| Compound | Symmetry | Functional | Remark | ΔE_f [eV atom⁻¹] |
|---|---|---|---|---|
| Al2Fe5MnNb4 | Amm2 | PET-OMat-S (machine-learned potential) | - | -0.28 |
| TiCsSe2 | C2/c | PBEsol | - | -1.21 |
| Ru5Cr8 | R-3m | HSE06 | doubtful: it includes the strain energy of another functional's geometry | 0.81 |
| Pt10InGa5 | P2/m | GAM | - | -0.66 |
| BiTeSe4 | P2/m | optB86b-vdW | doubtful: it includes the strain energy of another functional's geometry | -0.09 |
| SnV2ZrSe8 | C2 | HSE06+D3(BJ) | doubtful: it includes the strain energy of another functional's geometry | -0.84 |
| AgCu2Co7 | Amm2 | PET-OMat-S (machine-learned potential) | - | 0.17 |
| Sc5P4Se | I4/m | PBEsol | - | -1.62 |
| W3Si4 | I4/mmm | HSE06 | doubtful: it includes the strain energy of another functional's geometry | -0.31 |
| AuLaGe | P-6m2 | r2SCAN | - | -0.95 |
| Sn3Au3K | Pmmn | optB86b-vdW | doubtful: it includes the strain energy of another functional's geometry | -0.31 |
| Ag3AuGa3 | Amm2 | PBEsol | - | -0.03 |
| LiZn7Ag6 | Amm2 | PBEsol | doubtful: it relaxed to a cell whose proportions differ from the given one's by over 8% | -0.10 |
| Bi2Ga2Ni4TiHf3 | C2 | r2SCAN | - | -0.52 |
| BiSnAuPd | P3m1 | SCAN+rVV10 | doubtful: it includes the strain energy of another functional's geometry | -0.25 |
| Hg2MgSe3 | Cm | optB88-vdW | doubtful: it includes the strain energy of another functional's geometry | -0.52 |